Calculated properties

We ran an optimally tuned hybrid (PBE-based) on calcium difluoride (No. 129) and found that its calculated energy difference ΔE$_{g}$ between the smallest direct and fundamental band gaps using the optimally tuned (OT) hybrid is 0.08 eV, its optimally tuned short-range exact-exchange fraction is 44.3 % and its spread of the Wannier function used for tuning is 0.65 Å².

We ran an optimally tuned hybrid (PBE-based, with a spin-orbit correction) on spinel magnesium scandium selenide and found that its calculated energy difference ΔE$_{g}$ between the smallest direct and fundamental band gaps using the optimally tuned (OT) hybrid is 0.00 eV.